When CeGeO4 [I41/amd, No. 141] is calculated with r2SCAN, the crystal density is 5.64 g/cm^3, the energy relative to competing phases is 38 meV per atom and the crystal binding energy relative to isolated atoms is 5.93 eV/atom.
We ran r²SCAN+rVV10 on MgCuGe [P4/nmm] and found that its crystal density is 5.50 g/cm^3, its energy relative to competing phases is 2 meV per atom, its crystal binding energy relative to isolated atoms is 3.53 eV/atom and its DOS(EF) is 0.27 per eV per atom.
We ran r2SCAN on FeAsS [P21212, No. 18] and found that its crystal density is 6.29 g/cm^3, its energy relative to competing phases is 95 meV per atom and its crystal binding energy relative to isolated atoms is 3.77 eV/atom. As measured, FeAsS (arsenopyrite, P21/c) has a density of 6.162 g/cm³ (X-ray density).
When K2MgGeF6 [Fm-3m, No. 225] is calculated with r2SCAN, the crystal density is 3.27 g/cm^3, the energy relative to competing phases is 162 meV per atom and the crystal binding energy relative to isolated atoms is 4.23 eV/atom.
We ran r2SCAN on Mg6PtCd2 [P-62m, No. 189] and found that its crystal density is 5.13 g/cm^3, its energy relative to competing phases is 18 meV per atom, its crystal binding energy relative to isolated atoms is 2.32 eV/atom and its DOS(EF) is 0.35 per eV per atom.
When YTc3B2 [P6/mmm] is calculated with r2SCAN, the crystal density is 8.12 g/cm^3, the energy relative to competing phases is 124 meV per atom, the crystal binding energy relative to isolated atoms is 6.18 eV/atom and the DOS(EF) is 0.55 per eV per atom.
When AgYS2 [R-3m, No. 166] is calculated with r2SCAN, the crystal density is 5.05 g/cm^3, the energy relative to competing phases is 35 meV per atom and the crystal binding energy relative to isolated atoms is 4.76 eV/atom.
When BeScON [P3m1] is calculated with r2SCAN, the crystal density is 3.63 g/cm^3, the energy relative to competing phases is 204 meV per atom and the crystal binding energy relative to isolated atoms is 6.24 eV/atom.
We ran r2SCAN on ScTiMo2C4 [R-3m] and found that its crystal density is 6.50 g/cm^3, its energy relative to competing phases is 62 meV per atom, its crystal binding energy relative to isolated atoms is 6.79 eV/atom and its DOS(EF) is 0.36 per eV per atom.
We ran r2SCAN on RbGaO2 [I-42d, No. 122] and found that its crystal density is 4.76 g/cm^3.
We ran r2SCAN on NaVF6 [P312, No. 149] and found that its crystal density is 2.84 g/cm^3, its energy relative to competing phases is -98 meV per atom and its crystal binding energy relative to isolated atoms is 4.41 eV/atom.
We ran r2SCAN on BaIn6 [Cmmm, No. 65] and found that its crystal density is 6.58 g/cm^3, its energy relative to competing phases is 64 meV per atom, its crystal binding energy relative to isolated atoms is 2.65 eV/atom and its DOS(EF) is 0.45 per eV per atom.
When LiAlCl4 [I-4, No. 82] is calculated with r²SCAN+rVV10, the crystal density is 1.96 g/cm^3, the energy relative to competing phases is 5 meV per atom and the crystal binding energy relative to isolated atoms is 3.72 eV/atom.
We ran optB86b-vdW on TlGeIBr2 [Cm, No. 8] and found that its crystal density is 5.21 g/cm^3 and its energy relative to competing phases is 57 meV per atom.
When LiAlGe [F-43m] is calculated with r2SCAN, the crystal density is 3.33 g/cm^3, the energy relative to competing phases is -153 meV per atom and the crystal binding energy relative to isolated atoms is 3.37 eV/atom.
When YMg2S3 [C2/m, No. 12] is calculated with r2SCAN, the crystal density is 3.41 g/cm^3, the energy relative to competing phases is 130 meV per atom, the crystal binding energy relative to isolated atoms is 4.48 eV/atom and the DOS(EF) is 0.38 per eV per atom.